1. otherwise H-covered Si(001)-2×1, band of the antisymmetric Ge-H stretch of GeH3 bonded to Ge (4 modes per cell) at the reacting site after the step Ge2H6(g) → GeH3* + GeH3* (at neighbouring atoms of two dimers in one row (bare Ge and bare Ge)), 2.4 nm² cell: GGA-PBEsol (remark: not checked against measurements; the product may have lower forms) infrared intensity (per cell, field normal to the surface) 18 km/mol